First-principles data

DFT (r2SCAN) predicts that La7Nb3W4O30 [P-1, #2] has a conduction-band density-of-states effective mass of 9.1 m₀, an effective conduction band density of states (300 K) of 6.8e+20 cm^-3, an energy separation to the next conduction band of 0.00 eV, a hole effective mass of 4.8 m₀, a m_dh* of 7.4 m₀ and an effective valence band density of states (300 K) of 5.1e+20 cm^-3.